First-principles data

At the PBEsol level, In substituting for Ag (next to 10 Ag and 2 Pd) in Pd2Ag7 [P-31m] (1 in 21) (remark: doubtful) shows a DOS near E_F (about ±0.4 eV) of 0.390 states/eV per atom. According to LDA, Pt2S2SeTe [Cm, No. 8] (remark: doubtful: the average over energy may be far from the value at the Fermi level itself, and can even change the other way) has a DOS near E_F (about ±0.4 eV) of 0.236 states/eV per atom. At the r²SCAN+rVV10 level, YCuMnTe3 [Cmcm, No. 63] shows a DOS near E_F (about ±0.4 eV) of 0.090 states/eV per atom, a DOS spin polarization near E_F of 27.28 % and a largest local spin magnetic moment μ_spin of 4.393 Bohr magnetons. At the r²SCAN+D3(BJ) level, alpha-SnO [P4/nmm] shows a DOS near E_F (about ±0.4 eV) of 0.033 states/eV per atom.